First-principles data

- Pd4Ni5 [I4/mmm]: PET-OMat-S (machine-learned potential) bulk modulus 179 GPa
- Ag5Sn [R32]: PET-MAD-S 1.6 (machine-learned potential) bulk modulus 85 GPa
- PtPd6Au2 [C2/m]: EAM (force field) bulk modulus 181 GPa
- ordered Ta0.75Nb0.25Pd2 [Immm]: GGA-PBEsol (remark: doubtful: it relaxed to a cell whose proportions differ from the given one's by over 8%) bulk modulus 228 GPa
- Y3Mn2Ge7 [Cmmm]: MACE-MPA-0 (machine-learned potential) bulk modulus 89 GPa
- Sr5MgIn4 [P4/mmm]: GGA-PBEsol bulk modulus 29 GPa
- MgPb2S3 [Immm]: GGA-PBEsol bulk modulus 63 GPa
- ordered Cu4Sn0.5Ge0.5 [P422]: GGA-PBEsol bulk modulus 125 GPa
- ditantalum pentoxide [C2/m]: GGA-PBEsol bulk modulus 67 GPa
- K2AcBiTe4 [P2/m]: r²SCAN bulk modulus 26 GPa
- CdZn2SSe2 [Cm]: HSE bulk modulus 61 GPa
- RuCo2NiPtAl5 [Amm2]: PET-OMat-S (machine-learned potential) bulk modulus 175 GPa